First-principles data

cubic Dy2O3
functional: DFT (r2SCAN)
mean Bader charge on dysprosium atoms: 2.16 e
mean Bader charge on oxygen atoms: -1.44 e

Cu7Ga (Fm-3m)
functional: DFT (r2SCAN)
number of electrons in occupied 3d states per Cu atom: 9.8
occupied Cu 3d band centre relative to E_F: -3.17 eV
number of electrons in occupied 4s states per Ga atom: 1.4
occupied Ga 4s band centre relative to E_F: -7.33 eV
number of electrons in occupied 4p states per Ga atom: 2.9
occupied Ga 4p band centre relative to E_F: -4.28 eV

orthorhombic lanthanum cobalt bismuth antimonide (La4CoBiSb) (Cmcm, No. 63)
functional: r2SCAN+rVV10
bare conduction-electron plasma energy E_p: 2.45 eV
position of the lowest plasmon resonance: 10.67 eV
opaque-surface solar absorptance α_sol: 55 %
luminous transmittance of a 10 nm thick film: 34 %
width of the hyperbolic frequency range: 0.00 eV
mean interband ε″ (800–2500 nm): 21

monoclinic potassium gallium selenide (K2Ga2Se3) (C2/m, No. 12)
functional: r2SCAN+rVV10
conduction-band effective mass at 4° from the a axis: 0.25 mₑ
electron effective mass along [010]: 0.26 mₑ
electron effective mass at 4° from c*: 0.40 mₑ

tetragonal TiMnNi2Pt2Al2 (P-4m2, No. 115)
functional: DFT (r2SCAN)
ħω_p: 4.49 eV
rms band velocity at the Fermi level: 4.22 ×10⁵ m/s
figure of merit ρ_0λ: 11.2 ×10⁻¹⁶ Ω m²
minimum unscreened plasma frequency: 2.85 eV
maximum plasma frequency: 5.12 eV
electrical resistivity times electron mean free path (ρ·λ) for transport along the best axis: 8.80 ×10⁻¹⁶ Ω m²

tetragonal RbCdIn6 intermetallic (P4/mmm, No. 123)
functional: DFT (r2SCAN)
ħω_p: 3.71 eV
rms band velocity at the Fermi level: 7.63 ×10⁵ m/s
figure of merit ρ_0λ: 30.3 ×10⁻¹⁶ Ω m²
minimum unscreened plasma frequency: 2.37 eV
maximum plasma frequency: 4.22 eV
electrical resistivity times electron mean free path (ρ·λ) for transport along the best axis: 24.5 ×10⁻¹⁶ Ω m²

Na2AgPaTe4 (P2/m)
functional: r2SCAN+rVV10
E_form: -0.84 eV atom⁻¹

tetragonal Sr2Pt4Ge3Sb (P-4m2, No. 115)
functional: DFT (r2SCAN)
ħω_p: 4.53 eV
rms band velocity at the Fermi level: 6.16 ×10⁵ m/s
figure of merit ρ_0λ: 15.6 ×10⁻¹⁶ Ω m²
minimum unscreened plasma frequency: 2.47 eV
maximum plasma frequency: 5.26 eV
electrical resistivity times electron mean free path (ρ·λ) for transport along the best axis: 11.3 ×10⁻¹⁶ Ω m²

VGa (P4/mmm)
functional: DFT (r2SCAN)
V 3d partial density of states at the Fermi level per eV per V atom: 0.80
Ga 4s partial density of states at the Fermi level per eV per Ga atom: 0.015
Ga 4p partial density of states at the Fermi level per eV per Ga atom: 0.15

hexagonal Zr3RhIrIn3 intermetallic (P-6, No. 174)
functional: DFT (r2SCAN)
d_NN(Zr–Ir): 2.77 Å
d_NN(Zr–Rh): 2.79 Å
d_NN(Rh–In): 2.93 Å

monoclinic Ta4BS5 (C2/m, No. 12)
functional: DFT (r2SCAN)
remark: metallic, and in good metals electrons carry most of the heat
ratio of bulk to shear moduli (K/G): 1.42
longitudinal wave velocity: 4.62 km/s
shear wave velocity: 2.78 km/s
Debye velocity: 3.08 km/s
Debye temperature (Θ_D): 352 K
lower limit of lattice thermal conductivity: 0.84 W m-1 K-1

trigonal Nb3Te2Se4 (P3m1, No. 156)
functional: r2SCAN+rVV10
density of states at the Fermi energy including spin-orbit interaction: 0.45 per eV per atom

rhombohedral CuSbAsTe (R-3m, No. 166)
functional: r2SCAN+rVV10
DOS at the Fermi level: 0.36 per eV per atom

YRh3Al2 (P6/mmm)
functional: DFT (r2SCAN)
remark: metallic, and in good metals electrons carry most of the heat
ratio of bulk to shear moduli (K/G): 1.94
longitudinal wave velocity: 5.95 km/s
shear wave velocity: 3.28 km/s
Debye velocity: 3.66 km/s
Debye temperature (Θ_D): 426 K
lower limit of lattice thermal conductivity: 1.1 W m-1 K-1

Ag3Te2Se4 (C2/m)
functional: r2SCAN+rVV10
Te-site V_zz: -48.0 ×10²¹ V/m²
η of the EFG at Te: 0.46

tetragonal rubidium yttrium telluride (RbYTe4) (P4/nbm, No. 125)
functional: r2SCAN+rVV10
energy above the convex hull: 0.0 meV per atom
cohesive energy of the solid: 3.64 eV atom⁻¹
ρ: 5.41 g/cm3
formation energy E_f calculated with spin–orbit coupling (SOC): -1.105 eV atom⁻¹

orthorhombic Ni3SiP (Pmc21, No. 26)
functional: DFT (r2SCAN)
Si-site V_zz: 5.06 ×10²¹ V/m²
η of the EFG at Si: 0.41
P-site V_zz: -4.49 ×10²¹ V/m²
η of the EFG at P: 0.98

trigonal rubidium calcium mercury fluoride (Rb3Ca2HgF9) (P-3m1, No. 164)
functional: hybrid DFT (HSE06)
computed minimum direct energy gap: 5.76 eV
computed band gap in the presence of spin-orbit coupling: 5.59 eV
computed minimum vertical band gap in the presence of SOC: 5.64 eV

La4CoNi2 (C2/m)
functional: DFT (r2SCAN)
d_NN(Co–Ni): 2.48 Å
d_NN(La–Co): 2.77 Å
d_NN(La–Ni): 2.78 Å

hexagonal Hf3Ti2In3 intermetallic (P63/mcm, No. 193)
functional: DFT (r2SCAN)
density of states at the Fermi energy including spin-orbit interaction: 0.64 per eV per atom

Sr2CaAl9 (R-3m)
functional: DFT (r2SCAN)
modulus of rigidity (G): 35.3 GPa
Young's modulus of elasticity: 88.2 GPa
Poisson's ratio ν: 0.25
ρ: 2.95 g/cm3
bulk modulus: 58.3 GPa
Ranganathan–Ostoja-Starzewski anisotropy index: 0.13

C16H14O4 (Cc)
functional: r2SCAN+rVV10
volume per atom: 8.9 Å³ per atom

Ca5C4S (Cm)
functional: DFT (r2SCAN)
computed bandgap energy: 0.00 eV

hexagonal yttrium iridium phosphide (Y5Ir19P12) (P-62m, No. 189)
functional: DFT (r2SCAN)
volume per atom: 15.2 Å³ per atom

tetragonal magnesium hafnium ruthenium boride (MgHf2Ru5B2) (P4/mbm, No. 127)
functional: DFT (r2SCAN)
mean Bader charge on magnesium atoms: 1.56 e
mean Bader charge on hafnium atoms: 1.72 e
mean Bader charge on ruthenium atoms: -0.87 e
mean Bader charge on boron atoms: -0.33 e

CaCu3Ti4O12 (Im-3)
functional: DFT (r2SCAN)
electron effective mass: 2.00 mₑ

monoclinic nickel silicide (Ni6Si5) (P21/m, No. 11)
functional: DFT (r2SCAN)
number of electrons in occupied 3d states per Ni atom: 8.9
occupied Ni 3d band centre relative to E_F: -2.74 eV
number of electrons in occupied 3p states per Si atom: 2.9
occupied Si 3p band centre relative to E_F: -4.55 eV

hexagonal ordered HfSb0.5As0.5 (P63/mmc, No. 194)
functional: DFT (r2SCAN)
imaginary part of the dielectric constant due to interband transitions at 0.5 eV: 54
imaginary part of the dielectric constant due to interband transitions at 0.75 eV: 41
imaginary part of the dielectric constant due to interband transitions at 1 eV: 34
imaginary part of the dielectric constant due to interband transitions at 1.25 eV: 28
imaginary part of the dielectric constant due to interband transitions at 1.5 eV: 22
imaginary part of the dielectric constant due to interband transitions at 2 eV: 16

Ti2Nb6Ru (C2/m)
functional: DFT (r2SCAN)
imaginary part of the dielectric constant due to interband transitions at 3 eV: 18
imaginary part of the dielectric constant due to interband transitions at 5 eV: 15

monoclinic barium copper rhodium fluoride (BaCu2RhF8) (C2/m, No. 12)
functional: r2SCAN+U
average QTAIM atomic volume of Ba: 25.1 Å3
average QTAIM atomic volume of Cu: 12.1 Å3
average QTAIM atomic volume of Rh: 11.6 Å3
average QTAIM atomic volume of F: 13.8 Å3

trigonal HfP2O6Cl2 (P-3m1, No. 164)
functional: r2SCAN+rVV10
energy above the convex hull: 19 meV per atom
cohesive energy of the solid: 5.59 eV atom⁻¹
ρ: 3.93 g/cm3
formation energy E_f calculated with spin–orbit coupling (SOC): -2.539 eV atom⁻¹

monoclinic thallium bismuth scandium selenide (Tl3BiSc2Se6) (C2/m, No. 12)
functional: r2SCAN+rVV10
electron effective mass along [010]: 0.25 mₑ
electron effective mass m_e* at 2° to [101]: 0.28 mₑ
electron effective mass m_e* at 5° to [10−1]: 0.35 mₑ